Calculated properties

PBEsol+SOC run on Zr4CoPd (P4/mmm) finished: net magnetic moment = 0.09 μB per atom
optB86b-vdW run on CrNi5 (Cmmm) finished: net magnetic moment = 0.28 μB per atom
MGGAC run on Fe2RuAl3 (P4/mmm) finished: net magnetic moment = 0.59 μB per atom
N12 run on CrTiSi3C5 (P3m1) finished: net magnetic moment = 0.20 μB per atom
DFT-HSE06 run on ScCo3B (Pm-3m) finished: net magnetic moment = 0.99 μB per atom
MS-PBEl run on AlCoIrNi (Pmmm) finished: net magnetic moment = 0.48 μB per atom
DFT-r2SCAN run on ferric arsenate (I41md) (remark: doubtful: the cell isn't fully relaxed) finished: net magnetic moment = 0.82 μB per atom
rMS-RPBEl run on Heusler MnPd2In finished: net magnetic moment = 1.11 μB per atom
DFT-HSE06 run on BaVNiP2 (I-4m2), -0.8% isotropic strain within the (110) plane finished: net magnetic moment = 0.20 μB per atom
SCAN+rVV10 run on CaFe2Si2 (I4/mmm), uniaxial strain ∥ [100]: +1% finished: net magnetic moment = 0.78 μB per atom
DFT-HSE06 run on PbMnF6 (R-3) finished: net magnetic moment = 0.38 μB per atom
BEEF-vdW run on CrNi2Pd (P4/mmm) finished: net magnetic moment = 0.57 μB per atom
LAK run on RuCo2Ag (P3m1), under 6 GPa finished: net magnetic moment = 1.25 μB per atom
DFT (LDA) run on Ti2CuAl3 (R-3m), biaxially strained by +2.25% in the (11-20) plane, cell otherwise fixed finished: net magnetic moment = 0.00 μB per atom
OFR2 run on YCo2P2 (I4/mmm), -2.4% isotropic strain within the (100) plane finished: net magnetic moment = 0.27 μB per atom
AM05 run on ZnCrO3 (R-3) finished: net magnetic moment = 0.40 μB per atom